Calculated properties

Calculations on monoclinic Ba$_{2}$CuO$_{3}$Br (space group C2/m) with r2SCAN+rVV10 yield a formation energy of -2.0 eV atom⁻¹.